First-principles data

[HSE06] TiSi2C3 in Imm2: unit cell dimension a = 3.135 angstrom, b lattice parameter = 9.551 angstrom, cell length c = 4.481 angstrom, density ρ = 3.467 g/cm^3, avg. NN distance rNN = 1.909 angstrom, minimum atomic pair distance r_min = 1.888 angstrom
[r2SCAN] orthorhombic La2Pt4SnSi3 in C222, no. 21, Ge_Si (5-fold site), 1/9 substitution: unit cell dimension a = 6.255 angstrom, b lattice parameter = 6.194 angstrom, cell length c = 10.07 angstrom, mean distance between the dopant and its 5 nearest neighbours = 2.617 angstrom, change in average atomic volume = 0.776 %
[r2SCAN] trigonal ScIn2Ga3N6 in P3m1, no. 156: unit cell dimension a = 3.358 angstrom, cell length c = 16.30 angstrom
[r2SCAN] Ga3AlN4 in Cm: unit cell dimension a = 11.66 angstrom, b lattice parameter = 3.167 angstrom, cell length c = 5.483 angstrom, density ρ = 5.429 g/cm^3, avg. NN distance rNN = 1.919 angstrom, interaxial angle β in the conventional cell = 118.0 deg
[HSE06] monoclinic sodium orthothioborate in C2/c, no. 15, P_S (site 2 of 2), 1/12 substitution: unit cell dimension a = 11.87 angstrom, b lattice parameter = 6.663 angstrom, cell length c = 8.532 angstrom, mean shortest interatomic distance from the doping site = 1.866 angstrom, change in average atomic volume = 1.275 %
[r2SCAN] rhombohedral LiThNSe in R-3m, no. 166: unit cell dimension a = 4.075 angstrom, cell length c = 31.90 angstrom
[r2SCAN] Sr3RhN3 in P63/m: unit cell dimension a = 7.653 angstrom, cell length c = 5.314 angstrom, density ρ = 5.025 g/cm^3, avg. NN distance rNN = 2.211 angstrom, minimum atomic pair distance r_min = 1.893 angstrom
[r2SCAN] tetragonal BaMgLaRuO6 in I-4, no. 82 (remark: not the ground state): unit cell dimension a = 5.605 angstrom, cell length c = 8.062 angstrom
[r2SCAN] cubic VNi2Al in Fm-3m, no. 225, Fe_Ni, 1/16 substitution (remark: doubtful): unit cell dimension a = 5.758 angstrom, mean distance between the dopant and its 8 nearest neighbours = 2.498 angstrom, change in average atomic volume = 0.509 %
[r2SCAN+D3(BJ)] trigonal HfPt2S3Se3 in P3m1, no. 156: unit cell dimension a = 3.640 angstrom, cell length c = 16.45 angstrom
[HSE06] tetragonal zirconium(IV) oxide in P4/nbm, no. 125: unit cell dimension a = 5.109 angstrom, cell length c = 5.075 angstrom, density ρ = 6.178 g/cm^3, avg. NN distance rNN = 2.076 angstrom, mean nearest-neighbour (NN) distance of zirconium for a coordination number of 4 = 2.127 angstrom; vs experimental value: ZrO2 (monoclinic, P21/c): density 5.65 g/cm³
[r2SCAN] orthorhombic Mg3CdZn2O6 in C222, no. 21: unit cell dimension a = 4.670 angstrom, b lattice parameter = 13.88 angstrom, cell length c = 4.618 angstrom
[r2SCAN] tetragonal MoFeIr6 in P4/mmm, no. 123, Nb_Mo, 1/4 substitution (remark: not the ground state): unit cell dimension a = 3.849 angstrom, cell length c = 7.669 angstrom, mean distance between the dopant and its 12 nearest neighbours = 2.736 angstrom, change in average atomic volume = 0.383 %
[r2SCAN] monoclinic Si7C in Pm, no. 6: unit cell dimension a = 6.038 angstrom, b lattice parameter = 3.624 angstrom, cell length c = 6.337 angstrom
[r2SCAN] hexagonal Ti6InSb2 in P-62m, no. 189: unit cell dimension a = 7.272 angstrom, cell length c = 3.736 angstrom, density ρ = 6.266 g/cm^3, avg. NN distance rNN = 2.749 angstrom, minimum atomic pair distance r_min = 2.653 angstrom
[PBEsol] tetragonal Fe2Ir4GaAl in P4/mmm, no. 123, Ag_Ir, 1/16 substitution: unit cell dimension a = 4.235 angstrom, cell length c = 5.994 angstrom, mean distance between the dopant and its 8 nearest neighbours = 2.619 angstrom, change in average atomic volume = 0.543 %
[r2SCAN] tetragonal PdTeI in P4_2/mmc, no. 131, Se_Te, 1/8 substitution: unit cell dimension a = 7.959 angstrom, cell length c = 5.669 angstrom, mean distance between the dopant and its 4 nearest neighbours = 2.666 angstrom, change in average atomic volume = -1.028 %
[r2SCAN] trigonal Ga5AlN3As3 in P31m, no. 157: unit cell dimension a = 6.176 angstrom, cell length c = 5.995 angstrom, density ρ = 5.386 g/cm^3, avg. NN distance rNN = 2.090 angstrom, minimum atomic pair distance r_min = 1.955 angstrom
[HSE06] CuP3O8 in C2/m: unit cell dimension a = 7.724 angstrom, b lattice parameter = 4.817 angstrom, cell length c = 8.545 angstrom, density ρ = 3.051 g/cm^3, avg. NN distance rNN = 1.552 angstrom, mean nearest-neighbour (NN) distance of copper for a coordination number of 2 = 1.840 angstrom
[HSE06] K2Pt in Fm-3m: unit cell dimension a = 7.662 angstrom, density ρ = 4.035 g/cm^3, avg. NN distance rNN = 3.318 angstrom, minimum atomic pair distance r_min = 3.318 angstrom
[HSE06] orthorhombic ferric orthophosphate in C222_1, no. 20, Co_Fe, 1/4 substitution (remark: not the ground state): unit cell dimension a = 7.405 angstrom, b lattice parameter = 7.435 angstrom, cell length c = 7.183 angstrom, mean distance between the dopant and its 4 nearest neighbours = 1.835 angstrom, change in average atomic volume = -2.572 %
[HSE06] LiNbO3-type zinc metatitanate in R3c, no. 161, P_O, 1/24 substitution: unit cell dimension a = 5.140 angstrom, cell length c = 13.95 angstrom, mean distance between the dopant and its 4 nearest neighbours = 2.356 angstrom, change in average atomic volume = 4.666 %
[r2SCAN] BaCo6As4 in I4/mmm: unit cell dimension a = 3.790 angstrom, cell length c = 23.83 angstrom
[r2SCAN] monoclinic BeHg5Te6 in Cm, no. 8, Ag_Hg (site 1 of 3), 1/15 substitution: unit cell dimension a = 7.813 angstrom, b lattice parameter = 13.56 angstrom, cell length c = 7.838 angstrom, mean distance between the dopant and its 4 nearest neighbours = 2.756 angstrom, change in average atomic volume = -0.867 %